Computed values

Q: What does vdW-DF-cx give for an antimony-on-sulfur substitution (site 4 of 4) in MoWS4 (R3m) (1 out of 16) (remark: doubtful: it includes the strain energy of another functional's geometry)?
A: The substitutional energy is 2.89 eV.